Computed values

1. a free-standing (10-10) film of 12 cation layers cut from α (corundum, R-3c) Al2O3, indexed on a 4.8 × 4.8 × 13.0 Å cell, with 2 × (O replaced by 2 Cl) on each face per 62 Å² cell: r2SCAN+rVV10 (remark: not checked against measurements) diagonal component of the surface stress tensor along the 4.75 Å cell edge (tension positive) 0.33 N/m, tension-positive surface stress at right angles to the cell's 4.75 Å side -2.01 N/m, shear surface stress along the 4.75 Å cell edge (absolute value) 0.00 N/m